First-principles data

1. reaction Si(OH)3-OTi(OH)3 + H2O assisted by H3PO4 (aqueous Si–O cleavage, Ti silicate cluster model), with 3 extra explicit water molecules and 1 M etchant, via an associative route: ωB97M-V/SMD//B3LYP-D4 (remark: this method missed its lab check; in ωB97M-V/SMD it lies below a neighboring minimum, so is no barrier from that side; includes the metal's uptake of water; the metal may hold too few waters; forms with a further bridge, which can be much lower, were left out) Gibbs energy of activation Δ‡G for TS1 measured from the isolated reactants (formation of the Si-O bond, 25 °C) 55.4 kJ/mol